Computed values

| Crystal | Space group | Functional | E(VB) − E(VB−1) [eV] |
|---|---|---|---|
| monoclinic CsBaPSe₄ | No. 11 | r2SCAN+rVV10 | 0.11 |
| ilmenite-type ZnGeO3 | R-3 | r²SCAN | 0.00 |
| cubic Sr₂GaSbO₆ | No. 225 | r²SCAN | 0.00 |
| benitoite-type KCaP₃O₉ | - | r²SCAN | 0.08 |
| rhombohedral KPF₆ | No. 148 | r²SCAN | 0.12 |
| C6H13FO5 | P21 | r2SCAN+rVV10 | 0.00 |
| Tl3LaSm2S6 | C2/m | r2SCAN+rVV10 | 1.06 |
| monoclinic Cs₂PbCeSe₄ | No. 10 | r2SCAN+rVV10 | 0.49 |
| rhombohedral ZnZr(SO₄)₃ | No. 161 | r²SCAN | 0.00 |
| rhombohedral AuSiAs | No. 160 | r²SCAN | 0.00 |
| monoclinic Dy₂Mo₃O₁₀(SeO₃)₂·H₂O | No. 11 | r²SCAN | 0.14 |
| trigonal Ta₃SeBr₄Cl₃ | No. 156 | r2SCAN+rVV10 | 0.01 |
| monoclinic Sc₂O(TeO₃)₂ | No. 15 | r²SCAN | 0.00 |
| monoclinic YP₃O₉ | No. 9 | r²SCAN | 0.00 |
| monoclinic MgTa₂Co₃Sb₃ | No. 9 | r²SCAN | 0.03 |
| orthorhombic Ba₂LaGaSe₅ | No. 36 | r2SCAN+rVV10 | 0.00 |